CH3N(CH3)CH2CHNCH3 adsorbed on Al-terminated Ni2Al3(10-11) by rev-vdW-DF2 => ZPE change on adsorption 0.05 eV, net atoms-in-molecules (AIM) charge of the adsorbate -1.58 e, adsorption-induced work function change at a coverage of one adsorbate per 1.21 nm² -0.60 eV, highest harmonic vibrational frequency of the adsorbate 3029 cm⁻¹
CH3CH(CH3)NC(CH3)NC(CH3)CH3 adsorbed on Al/Cu-terminated θ-CuAl2(101) by rev-vdW-DF2 => ZPE change on adsorption 0.04 eV, net atoms-in-molecules (AIM) charge of the adsorbate -1.54 e, adsorption-induced work function change at a coverage of one adsorbate per 1.88 nm² -0.74 eV, highest harmonic vibrational frequency of the adsorbate 3116 cm⁻¹
Rh(CH2CHCH2)3 adsorbate on Rh(111) by rev-vdW-DF2 => ZPE change on adsorption -0.15 eV, net atoms-in-molecules (AIM) charge of the adsorbate 0.12 e, adsorption-induced work function change at a coverage of one adsorbate per 1.57 nm² -1.12 eV
Al(hfac)(CH3)2 adsorbed on Al/Cu-terminated η2-CuAl(001) (axes b < c < a), hfac: hexafluoroacetylacetonate by rev-vdW-DF2 => ZPE change on adsorption -0.03 eV, net atoms-in-molecules (AIM) charge of the adsorbate -1.84 e, adsorption-induced work function change at a coverage of one adsorbate per 1.48 nm² 0.34 eV, highest harmonic vibrational frequency of the adsorbate 3098 cm⁻¹
adsorbed SiH3N(C(CH3)(NCH3))(CH3) on the Co/Si-terminated (110) surface of CoSi2 by rev-vdW-DF2 (remark: some starts fell apart, so it may be short-lived) => ZPE change on adsorption 0.06 eV, net atoms-in-molecules (AIM) charge of the adsorbate -0.14 e, adsorption-induced work function change at a coverage of one adsorbate per 1.21 nm² -1.60 eV, highest harmonic vibrational frequency of the adsorbate 3081 cm⁻¹
cyclo[C(CH3)(SiH3)CHCHCHCH]/HfSi(210) (Si termination, b < c < a) by rev-vdW-DF2 => ZPE change on adsorption -0.01 eV, net atoms-in-molecules (AIM) charge of the adsorbate -0.69 e, adsorption-induced work function change at a coverage of one adsorbate per 1.07 nm² -0.30 eV, highest harmonic vibrational frequency of the adsorbate 3131 cm⁻¹
Si-terminated Mo5Si3(110) slab with adsorbed cyclo[CH2CH2CH2CH2CH2] by rev-vdW-DF2 => ZPE change on adsorption 0 eV, net atoms-in-molecules (AIM) charge of the adsorbate -0.07 e, adsorption-induced work function change at a coverage of one adsorbate per 1.01 nm² -0.18 eV, highest harmonic vibrational frequency of the adsorbate 2993 cm⁻¹
CH3NH2 at Al-terminated ZrAl3(110) (D0₂₃ phase) by rev-vdW-DF2 => ZPE change on adsorption 0.08 eV, net atoms-in-molecules (AIM) charge of the adsorbate -0.08 e, adsorption-induced work function change at a coverage of one adsorbate per 1.47 nm² -0.74 eV, highest harmonic vibrational frequency of the adsorbate 3377 cm⁻¹